RPBE ΔSCF on r2SCAN+rVV10 geometries run on clean (010) face of orthorhombic NiSi (Pnma, shortest axis b), surface Ni atom (bonded to 4 Si, and to Br of the adsorbate; 0.2 Å above the adsorbate-free surface's top heavy atom) beside intact adsorbed HBr, θ = 0.89 nm⁻² (remark: its lab check passed, but had no case like this; the thin slab distorts; the surface is metastable, as it has a lower form; its calibration, in a metal, may not carry over; at best metastable, as a reacted form is lower) finished: core-level Ni 2p3/2 binding energy (from the Fermi level, calibrated to one measured line) = 852.85 eV
RPBE ΔSCF on r2SCAN+rVV10 geometries run on clean NiAl(110) slab, surface Ni atom (bonded to 6 Al and 4 Ni, and to Cl of the adsorbate; 0.1 Å below the adsorbate-free surface's top heavy atom) beside reacted SiH3Cl (split into SiH3 (on Ni) and Cl (on Al and Ni)), θ = 1.08 nm⁻² (remark: its lab check passed, but had no case like this; other products may be lower) finished: core-level Ni 2p3/2 binding energy (from the Fermi level, calibrated to one measured line) = 852.41 eV, core-level Ni 2p3/2 binding-energy shift (relative to the substrate's own line) = -0.46 eV